Within HSE06+D3, a freestanding sheet of lithium thallium chloride LiTlCl4 (space group C2/m, no. 12) (2 monolayers) is found to have an electron effective mass of 0.53 electron masses.

Hf4NbZn5 intermetallic (space group P4/mmm, no. 123) was studied in HSE06 (remark: doubtful: it includes the strain energy of another functional's geometry), where its formation energy equals -0.13 eV per atom.

Within rev-vdW-DF2, Al5As2Sb3 (space group Cm, no. 8) (remark: doubtful: it includes the strain energy of another functional's geometry) is found to have a formation energy of -0.30 eV per atom.

Rh_Co (site 1 of 2) in strontium cobalt oxide Sr2Co2O5 (space group Cm, no. 8) (1/8 substitution) was studied in r2SCAN, where its density of states within about 0.4 eV of the Fermi level equals 0.206 states/eV per atom, its spin polarisation near the Fermi level equals -57.73 %, its net spin moment of the cell equals 26 μB and its largest spin moment on one atom equals 2.818 μB.

Within HSE06, P_Sb (next to 4 In) in As4Ga3In3Sb2 (space group Pmm2, no. 25) (1/4 substitution) is found to have a theoretical widest gap near the Fermi level of 0.454 eV and a theoretical gap between filled and empty levels of 0.454 eV.

Within PBEsol, CoNi2Cu2 intermetallic (space group P-3m1, no. 164) is found to have an elastic constant C13 of 113.8 GPa, an elastic constant C33 of 373.0 GPa, an elastic constant C44 of 70.18 GPa, a largest spin moment on one atom of 1.712 μB, a Poisson's ratio (Hill average) of 0.312 and a longitudinal speed of sound in a polycrystal of 5.833 km/s.

The (10-10) surface plane of Ni2AuIn intermetallic (space group P6mm, no. 183) (14.6 Å thick) was studied in HSEsol (remark: doubtful: it includes the strain energy of another functional's geometry), where its surface energy equals 1.27 J/m².

Within LDA, the (100) surface plane of Cu2O2S2Sr2Zn (space group I4/mmm, no. 139) (4.0 Å thick) (remark: doubtful: the gap is so narrow that the bands may be crossed or inverted) is found to have a theoretical smallest direct gap of 0.128 eV.

Within SevenNet-l3i5 (machine-learned potential), V11Cr intermetallic (space group Cmmm, no. 65) is found to have a lowest optical phonon at the zone centre (negative if imaginary) of 96.66 cm⁻¹.

The (10-11) surface of Ti2Ta (space group P6/mmm) (6.8 Å film) was studied in r2SCAN, where its mean distance to the nearest neighbour equals 2.688 Å and its distance between the film's outermost nuclei equals 4.544 Å.

Within OFR2, neutral Mg_Ga in MgPt2Ga intermetallic (space group P63/mmc, no. 194) (32-atom simulation cell, with respect to the elemental phases) (remark: doubtful: it includes the strain energy of another functional's geometry) is found to have a formation energy of 0.15 eV.

CrFe3Co4 intermetallic (space group Fmm2, no. 42) was studied in MEAM (force field), where its bulk modulus equals 211 GPa.